Calculated properties

wurtzite GaN (P63mc), Al on Ga's site next to interstitial F, charge -1 by DFT (r2SCAN) (remark: such values missed their lab check) → initial-state N 1s binding-energy shift from the perfect crystal (one atom 1.9 Å from the defect's centre) -0.95 eV, initial-state N 1s binding-energy shift from the perfect crystal (mean over 2 atoms 2.0 Å from the defect's centre) -1.04 eV, initial-state N 1s binding-energy shift from the perfect crystal (one atom 2.9 Å from the defect's centre) -0.54 eV, initial-state N 1s binding-energy shift from the perfect crystal (one atom 3.0 Å from the defect's centre, the lower in value of 2 sorts there) -0.75 eV, initial-state N 1s binding-energy shift from the perfect crystal (mean over 2 atoms 3.0 Å from the defect's centre, the higher in value of 2 sorts there) -0.67 eV
wurtzite AlN (P63mc), B on Al's site next to a vacancy of N, charge -1 by DFT (r2SCAN) (remark: such values missed their lab check) → initial-state N 1s binding-energy shift from the perfect crystal (mean over 2 atoms 2.2 Å from the defect's centre) 0.12 eV, initial-state N 1s binding-energy shift from the perfect crystal (one atom 2.9 Å from the defect's centre, the 3rd highest in value of 3 sorts there) -1.83 eV, initial-state N 1s binding-energy shift from the perfect crystal (one atom 2.9 Å from the defect's centre, the 2nd highest in value of 3 sorts there) -0.68 eV, initial-state N 1s binding-energy shift from the perfect crystal (one atom 2.9 Å from the defect's centre, the highest in value of 3 sorts there) -0.62 eV, initial-state N 1s binding-energy shift from the perfect crystal (one atom 3.1 Å from the defect's centre) -0.41 eV, initial-state N 1s binding-energy shift from the perfect crystal (one atom 3.2 Å from the defect's centre) -0.18 eV
β-Si<sub>3</sub>N<sub>4</sub> (P6<sub>3</sub>/m), Si-B pair (SiN–BSi), charge q = +2, host site N (CN 3, d(N–Si) = 1.73 Å) by DFT (r2SCAN) (remark: such values missed their lab check) → initial-state N 1s binding-energy shift from the perfect crystal (one atom 1.4 Å from the defect's centre) 2.93 eV, initial-state N 1s binding-energy shift from the perfect crystal (one atom 1.9 Å from the defect's centre) 1.63 eV, initial-state N 1s binding-energy shift from the perfect crystal (one atom 2.0 Å from the defect's centre) 1.44 eV, initial-state N 1s binding-energy shift from the perfect crystal (one atom 2.7 Å from the defect's centre) 3.11 eV, initial-state N 1s binding-energy shift from the perfect crystal (one atom 3.6 Å from the defect's centre) 0.95 eV, initial-state N 1s binding-energy shift from the perfect crystal (one atom 3.9 Å from the defect's centre) 0.94 eV